Calculations on CsAgH2I4 (I422) with DFT-r2SCAN (remark: without LO-TO splitting) yield a highest Γ-point phonon frequency of 691 cm⁻¹.

With DFT-PBEsol, we obtain for Cr8Al3B (P422) (on the lattice of W8Al3B) (remark: without LO-TO splitting) a highest Γ-point phonon frequency of 566 cm⁻¹.

Calculations on ZnTiTeO6 (P312) with SevenNet-0 (machine-learned potential) (remark: without LO-TO splitting) yield a highest Γ-point phonon frequency of 624 cm⁻¹.

Calculations on Pt4NiPd3Si4 (I-42m) with PET-OMat-S (machine-learned potential) (remark: without LO-TO splitting) yield a highest Γ-point phonon frequency of 449 cm⁻¹.

Calculations on Ga4NP2As (I-42m) (+1.8% shear strain between [110] and [001]) with DFT-HSE06 (remark: without LO-TO splitting) yield a highest Γ-point phonon frequency of 556 cm⁻¹.

Calculations on MoN (molybdenum mononitride) (P6_3/mmc) (+0.5% uniaxial strain along [0001]) with MACE-MPA-0 (machine-learned potential) (remark: without LO-TO splitting) yield a highest Γ-point phonon frequency of 616 cm⁻¹.

With DFT-PBEsol, we obtain for AcAg2BSe3S (P1) (remark: without LO-TO splitting) a highest Γ-point phonon frequency of 643 cm⁻¹.

With DFT-r2SCAN, we obtain for Ag2Al (Fm-3m) (remark: without LO-TO splitting) a highest Γ-point phonon frequency of 260 cm⁻¹.

With DFT-HSE06, we obtain for HfPb2 (P4/nmm) (on the lattice of HfSb2) (remark: without LO-TO splitting) a highest Γ-point phonon frequency of 160 cm⁻¹.

With DFT-PBEsol, we obtain for Ba2RhTaO6 (Fm-3m) (remark: without LO-TO splitting) a highest Γ-point phonon frequency of 802 cm⁻¹.

With DFT-r2SCAN, we obtain for SrTiP2O8 (C2/m) (remark: without LO-TO splitting) a highest Γ-point phonon frequency of 1197 cm⁻¹.

With DFT-r2SCAN, we obtain for Ga3AlP2As2 (R3m) (+2% biaxial strain in the (11-20) plane) (remark: without LO-TO splitting) a highest Γ-point phonon frequency of 419 cm⁻¹.

With PET-MAD-S 1.6 (machine-learned potential), we obtain for Ga5P3As2 (R3m) (remark: without LO-TO splitting) a highest Γ-point phonon frequency of 374 cm⁻¹.

With DFT-r2SCAN, we obtain for Ga2SeTe2 (Cc) (-1.5% biaxial strain in the (010) plane, other dimensions held) (remark: without LO-TO splitting) a highest Γ-point phonon frequency of 274 cm⁻¹.

Calculations on CuGePSe (R3m) with DFT-PBEsol (remark: without LO-TO splitting) yield a highest Γ-point phonon frequency of 376 cm⁻¹.

Calculations on Li2MgGeS2Se2 (C2) with DFT-r2SCAN (remark: without LO-TO splitting) yield a highest Γ-point phonon frequency of 382 cm⁻¹.